Simulation summary

low-density a-InGaZnO4 model with ρ = 4.75 g·cm⁻³, Ga atom (neighbours O at 1.77, 1.82, 1.85 and 1.88 Å; nearest metal In at 3.03 Å), defect-free, melt-quenched sample 7
functional: HSE06 ΔSCF on r2SCAN geometries
remark: not checked against measurements; a learned potential made the glass
E_B(Ga 2p) − ⟨E_B(Ga 2p, defect-free film)⟩: -0.69 eV